Calculated properties

Within vdW-DF2, VF5 (space group P4/n) (at 3 GPa) (remark: without LO-TO splitting) is found to have a highest zone-center phonon frequency of 741 cm⁻¹. Within DFT-HSE06, HfPtS2 (space group R-3m, rhombohedral) (remark: without LO-TO splitting) is found to have a highest zone-center phonon frequency of 465 cm⁻¹. D023 Pd3In ((100)-plane biaxial strain: -1%) was studied in DFT-r2SCAN (remark: without LO-TO splitting), where its highest zone-center phonon frequency equals 206 cm⁻¹. SrCa2O3 (space group P-3m1, trigonal) (at 6 GPa) was studied in DFT-PBEsol (remark: without LO-TO splitting), where its highest zone-center phonon frequency equals 520 cm⁻¹.